Simulation summary

Calculations on neutral antisite vanadium on the Pt sublattice (12-fold site) in Pt<sub>6</sub>FeV<sub>2</sub> [No. 189] (27-atom cell) with DFT (r2SCAN) (remark: not the ground state; doubtful) yield a density of states within about 0.4 eV of the Fermi energy of 0.754 states/eV per atom, a spin polarization ratio near the Fermi energy of -11.43 %, a total magnetization of the cell of 5.299 μB and a highest spin magnetic moment among all atomic sites of 3.193 μB.
With hybrid DFT (HSE06), we obtain for a neutral vacant Al site (13-fold site) in Al<sub>3</sub>Co [No. 63] (24-atom cell) (remark: doubtful: a missing or small moment may come from starting with too little spin, or none) a density of states within about 0.4 eV of the Fermi energy of 0.256 states/eV per atom.